Computed values

Q: What does DFT-HSE06 give for CaLa2CoO6 [P-1]?
A: The size of the largest magnetic moment inside any cobalt atomic sphere is 1.02 μ_B.

Task: estimate the DFT-HSE06 result for HMnO5P [P-1, #2].
Answer: size of the largest magnetic moment inside any manganese atomic sphere 2.62 μ_B

Q: What does DFT-HSE06 give for MnAl(HPO4)2(OH)·6H2O [P-1, #2]?
A: The size of the largest magnetic moment inside any manganese atomic sphere is 4.26 μ_B.

Q: What does DFT-HSE06 give for Bi2MgMnO6 [R3]?
A: The size of the largest magnetic moment inside any manganese atomic sphere is 2.61 μ_B.

Q: What does DFT-HSE06 give for F8Na2Ni3 [C2/m, #12]?
A: The size of the largest magnetic moment inside any nickel atomic sphere is 1.76 μ_B.

Q: What does DFT-HSE06 give for Cl6CsMgPd [C2, #5]?
A: The size of the largest magnetic moment inside any palladium atomic sphere is 0.55 μ_B and the size of the largest magnetic moment inside any chlorine atomic sphere is 0.14 μ_B.

Task: estimate the DFT-HSE06 result for CaCl6TlV [P312, #149].
Answer: size of the largest magnetic moment inside any vanadium atomic sphere 1.76 μ_B

Q: What does DFT-HSE06 give for CaZnF5 [C2/c]?
A: The size of the largest magnetic moment inside any zinc atomic sphere is 0.34 μ_B and the size of the largest magnetic moment inside any fluorine atomic sphere is 0.20 μ_B.

Q: What does DFT-HSE06 give for IrMnO6Pd [P-31c, #163]?
A: The size of the largest magnetic moment inside any manganese atomic sphere is 3.92 μ_B, the size of the largest magnetic moment inside any iridium atomic sphere is 1.00 μ_B, the size of the largest magnetic moment inside any oxygen atomic sphere is 0.17 μ_B and the size of the largest magnetic moment inside any palladium atomic sphere is 0.10 μ_B.

Task: estimate the DFT-HSE06 result for CrHPO3·2H2O [P212121, #19].
Answer: size of the largest magnetic moment inside any chromium atomic sphere 3.13 μ_B

Q: What does DFT-HSE06 give for Cl2Co2O3Te [P21/m, #11]?
A: The size of the largest magnetic moment inside any cobalt atomic sphere is 2.60 μ_B.

Q: What does DFT-HSE06 give for Ag5F7 [P-1]?
A: The size of the largest magnetic moment inside any silver atomic sphere is 0.57 μ_B and the size of the largest magnetic moment inside any fluorine atomic sphere is 0.15 μ_B.

Q: What does DFT-HSE06 give for F9Hg2Rb3 [P-3m1, #164]?
A: The size of the largest magnetic moment inside any mercury atomic sphere is 0.28 μ_B and the size of the largest magnetic moment inside any fluorine atomic sphere is 0.23 μ_B.

Task: estimate the DFT-HSE06 result for K2MnBr4Cl2 [C2/m].
Answer: size of the largest magnetic moment inside any manganese atomic sphere 3.35 μ_B

Q: What does DFT-HSE06 give for BMn2O4 [P21/c, #14]?
A: The size of the largest magnetic moment inside any manganese atomic sphere is 4.18 μ_B.

Task: estimate the DFT-HSE06 result for Cl6CuTe [C2, #5].
Answer: size of the largest magnetic moment inside any copper atomic sphere 0.66 μ_B